Computed values

orthorhombic MgAu₆Zn₅ in Immm, orthorhombic, (001) facet, 6.6 Å thin film by r²SCAN → surface energy 0.93 J/m2
rhombohedral Rh₃Cu in R3̄m, rhombohedral, (112̄0) facet, 6.7 Å thin film by HSE (remark: doubtful: it includes the strain energy of another functional's geometry) → surface energy 2.34 J/m2